Computed values

MACE-MPA-0 (machine-learned potential) run on Pt3Se5Te3Zr (No. 156), substitutional iodine impurity at the selenium site (site 5 of 5), substitution level 1/15 (remark: doubtful: it includes the strain energy of another functional's geometry) finished: energy of substitution = 0.25 eV
MS-B86bl run on RhSb2Sr6 (No. 189) finished: DOS within ~0.2 eV of EF = 0.805 states/eV per atom
r²SCAN run on iron chromium sulfide (No. 12), (001) surface plane, 10.2 Å thick layer (remark: doubtful) finished: magnetic moment per atom = 0.93 μ_B/atom
r²SCAN+D3(BJ) run on PTe2Ti2 (No. 166), 2D slab, 1 monolayer finished: DOS within ~0.2 eV of EF = 0.395 states/eV per atom
GGA-PBEsol run on GeLaMn2Si (No. 107), substitutional rhenium impurity at the manganese site, substitution level 1/10 finished: DOS within ~0.4 eV of EF = 0.675 states/eV per atom, degree of spin polarisation around EF = -15.77 %, total magnetic moment per cell = 16.92 μ_B, max. atomic spin moment ms = 2.062 μ_B
r²SCAN+SOC run on Ti3V8Zr (No. 156) finished: DOS within ~0.4 eV of EF = 1.799 states/eV per atom
HSE12s run on Mg4CuZn (I422), (100) surface, 16.4 Å film (remark: doubtful) finished: DOS within ~0.2 eV of EF = 0.381 states/eV per atom
LDA run on Br4MgPb (No. 10), 2D slab, 1 monolayer finished: reciprocal of the direction-averaged inverse hole effective mass = 0.950 m₀
HSE06+D3 run on CaF12Sb2 (No. 2), 2D slab, 1 monolayer finished: E_vac − E_CBM = 4.95 eV
PET-OMat-S (machine-learned potential) run on BaPSb2 (No. 12), substitutional potassium impurity at the barium site, substitution level 1/8 finished: energy of substitution = 1.37 eV
MGGAC run on ScSnTe (No. 129), (001) surface plane, 8.8 Å thick layer finished: calculated bandgap energy = 0.00 eV
DD-RSH-CAM run on ilmenite-type cadmium metastannate finished: calculated largest spacing between adjacent energy levels near the Fermi level = 4.024 eV, calculated energy gap between occupied and unoccupied states = 4.024 eV [measured: band gap = 3.07 eV (ilmenite)]
PET-OMat-S (machine-learned potential) run on Nb2S (No. 12), (100) surface plane, 6.8 Å thick layer finished: surface energy = 0.95 J m-2
PET-MAD-S 1.6 (machine-learned potential) run on Ir21AlCd2 (Immm) finished: S-wave velocity of the polycrystalline material = 2.590 km/s, Debye temperature ΘD from the average sound velocity = 352.3 K
LDA run on HfZrTi2Nb4Ge4 (Amm2) finished: DOS within ~0.4 eV of EF = 0.568 states/eV per atom
GGA-PBEsol run on Ge2Pd3Pt (No. 15), substitutional bismuth impurity at the germanium site, substitution level 1/8 finished: lattice parameter along the a axis = 7.627 Å, lattice parameter b = 12.75 Å, lattice parameter c = 5.469 Å, average bond length at the dopant site (9 nearest neighbors) = 2.856 Å, lattice volume change on a per-atom basis = 2.380 %
r²SCAN run on BaCu4P2 (No. 12), (110) surface plane, 11.4 Å thick layer finished: calculated bandgap energy = 0.00 eV
GGA-PBEsol run on AlCu4Ti2W (No. 11) finished: formation energy from the elements = -0.03 eV per atom
HSE run on BGa4P4Sb, slab model of the (11-20) surface, film thickness ~8 Å, plane indexed on the ordered lattice, N replacing the outermost P atoms finished: E_vac − E_CBM = 3.91 eV
r²SCAN+SOC run on AsBa2GaPt6 (No. 166), (11-20) surface plane, 10.0 Å thick layer (remark: doubtful: it includes the strain energy of another functional's geometry) finished: surface energy = 0.96 J m-2
HSE run on BrCoSe (No. 12), 2D slab, 2 layers thick finished: E_vac − E_CBM = 4.33 eV
HSE run on Mo2Se6Ti (No. 156), neutral missing selenium atom (site 3 of 6), 36-site supercell finished: DOS within ~0.4 eV of EF = 0.130 states/eV per atom
LDA run on CZn (No. 164), neutral missing carbon atom, supercell of 36 atoms, under carbon-rich conditions (remark: doubtful: it includes the strain energy of another functional's geometry) finished: energy of formation = 6.61 eV
r²SCAN run on AuFePt2 (No. 166), (11-20) surface plane, 5.5 Å thick layer finished: DOS within ~0.2 eV of EF = 0.616 states/eV per atom, degree of spin polarisation around EF = -51.59 %, max. atomic spin moment ms = 3.425 μ_B
HSE run on GeO2 (C2/m) finished: calculated bandgap energy = 4.34 eV [measured: GeO2 (rutile, P42/mnm): band gap = 4.6 eV]
r²SCAN run on Ge4LaSr (No. 119), neutral missing strontium atom, 30-site supercell finished: average outward relaxation of the first-neighbor shell around the defect = -0.063 Å, greatest distance moved by any host atom = 0.291 Å
r²SCAN run on GaMnSi (No. 139), (101) surface plane, 8.7 Å thick layer (remark: doubtful) finished: work function Φ = 4.30 eV
HSE run on GeSi2 (No. 141) finished: calculated smallest valence-to-conduction band gap at the same k-point = 1.025 eV
HSE run on BaMgS2 (No. 62), (100) surface plane, 14.3 Å thick layer finished: average nearest-neighbor distance = 2.580 Å, slab thickness between the outermost nuclei = 15.62 Å, smallest interatomic separation = 2.318 Å
PET-OMAD-S (machine-learned potential) run on Ga2LaSi2 (No. 164) finished: C44 = 42.66 GPa, νH = 0.333, isotropic aggregate VP = 4.482 km/s, S-wave velocity of the polycrystalline material = 2.243 km/s, Debye temperature ΘD from the average sound velocity = 271.4 K
GGA-PBEsol run on Al2InN6Sc3 (No. 47), substitutional boron impurity at the aluminum site, substitution level 1/8 finished: energy of substitution = 2.88 eV
HSE run on spinel mercury chromium selenide, neutral missing chromium atom, 28-site supercell finished: DOS within ~0.4 eV of EF = 0.193 states/eV per atom, degree of spin polarisation around EF = 72.69 %, total magnetic moment per cell = 18 μ_B, max. atomic spin moment ms = 3.173 μ_B